Calculated properties

| Crystal | Method | Remark | Result |
|---|---|---|---|
| in-plane Cl diffusion in the Σ5 (310)/[001] symmetric tilt GB of BCC Mo | r2SCAN meta-GGA | this method missed its lab check | energy of the substitutional Cl above the most stable state of Cl there 0.00 eV; energy of the Cl interstitial or interstitialcy above the most stable state of Cl there 0.16 eV |
| lattice diffusion of Cl in Cu | DFT (PBEsol) | the same calculation in r2SCAN missed its lab check | energy of the substitutional Cl above the most stable state of Cl there 0.00 eV; energy of the pair of substitutional Cl and a vacancy on Cu sites above the most stable state of Cl there 0.48 eV |